Computed values

When BO adsorbed on Si-terminated TaSi2(10-12) is calculated with rev-vdW-DF2, the smallest bond length between B of the adsorbate and Ta of the surface is 2.21 Å, the smallest bond length between B of the adsorbate and Si of the surface is 2.27 Å, the smallest bond length between O of the adsorbate and Si of the surface is 1.85 Å, the smallest bond length between O of the adsorbate and Ta of the surface is 2.32 Å and the adsorbate B–O bond length is 1.37 Å.

We ran LAK on r²SCAN geometries on an O atom (bonded to 2 Ga and 1 Zn; 3.39 Å from the defect) at an O vacancy (charge +2; the missing O was bonded to 1 In and 2 Zn; nearest metals In at 2.2 Å, Zn at 2.4 Å, Zn at 2.5 Å, Ga at 2.7 Å and Ga at 2.8 Å) in InGaZnO₄ with an amorphous structure (remark: such values missed their lab check; a learned potential made the glass) and found that its ¹⁷O quadrupole coupling C_Q (eQV_zz/h) is 5.79 MHz.

When the etch step (*O)3SiH + HF(g) → (*O)3SiF + H2(g) (HF replacing H) on α-cristobalite SiO₂ cut along the (101) plane and hydroxylated to 4.9 Q³ Si–OH groups per nm² (1.63 nm² surface cell) is calculated with HSE06-D3(BJ)//r²SCAN+rVV10, the E_LUMO of the reacted slab (E_vac = 0, any gas product removed) is -1.42 eV.

We ran PBEsol ΔSCF on r²SCAN+rVV10 geometries on a C atom (in C8H8O2Ru; bonded to O and Ru, and to 3 Ru of the surface; one of 2 alike) of reacted tricarbonyl(1,3-cyclohexadiene)ruthenium (split into C8H8O2Ru (on Ru) and CO (on Ru)) on bare Ru(0001) (coverage 0.99 per nm²) (remark: its lab check passed, but had no case like this; other products may be lower) and found that its C 1s core-electron binding energy (CEBE) from E_F on a scale anchored to one measured line is 285.44 eV.

When the reaction CHNHC* → CHNC* + H* on Ir(111) is calculated with harmonic transition-state theory on rev-vdW-DF2 (remark: this method missed its lab check on barriers), the base-10 logarithm of the forward reaction rate constant in s⁻¹ at 200 °C is 0.0, the base-10 logarithm of the forward reaction rate constant in s⁻¹ at 300 °C is 2.3, the base-10 logarithm of the forward reaction rate constant in s⁻¹ at 400 °C is 3.9 and the log10(k_rev/s⁻¹) at 300 °C, per site at unit coverages is 2.9.

When the RuI(CO)₃⁻ + I dissociation channel of electron attachment to an isolated RuI₂(CO)₃ molecule is calculated with PBE0-D3(BJ)//ωB97X-D3(BJ) (remark: not checked against measurements), the thermochemical threshold E_th(0 K) is -0.82 eV.

We ran optB88-vdW//r²SCAN+rVV10 on (diisopropylamino)silane adsorbed on a full inhibitor layer of butanethiol (bound by BuSH → C4H9S* + ½ H2; 5.9 per nm²) on pristine Mo(110) (1.54 nm² supercell) (remark: not checked against measurements) and found that its E_ads of the molecule (negative = bound) is -0.57 eV.

We ran LAK on r²SCAN geometries on a Zn atom (bonded to 5 O; to 6 O without the defect; 2.51 Å from the defect) at an O vacancy (charge +2; the missing O was bonded to 2 In and 2 Zn; nearest metals Zn at 2.5 Å, Zn at 2.5 Å, In at 2.5 Å, In at 3.0 Å and Zn at 3.1 Å) in amorphous In-Ga-Zn oxide (In:Ga:Zn = 2:1:3) (remark: such values missed their lab check; a learned potential made the glass) and found that its ⁶⁷Zn quadrupolar coupling constant C_Q is 21.4 MHz.